Simulation summary

bare Rh(111), tetrakis(dimethylamido)hafnium adsorbed on a full inhibitor layer of aniline (bound by aniline → C6H6N* + ½ H2; 3.0 per nm²), less one molecule per cell,, 0.99 nm² cell; rev-vdW-DF2//r²SCAN+rVV10 (remark: not checked against measurements; its electronic state is in doubt; r2SCAN+rVV10's magnetism here may be an artefact); adsorption energy of the intact molecule, negative when bound: -1.13 eV
TiN(111) with θ(O) = 1 at the next N sites and θ(H) = 1/3 on top of the O, bis(ethylcyclopentadienyl)ruthenium adsorbed on a full inhibitor layer of trimethoxy(propyl)silane (bound by Si(nPr)(OMe)3 + H* → SiC5H13O2* + CH4O; 1.8 per nm²), less one molecule per cell,, 1.62 nm² cell; optB88-vdW//r²SCAN+rVV10 (remark: not checked against measurements); adsorption energy of the intact molecule, negative when bound: -1.73 eV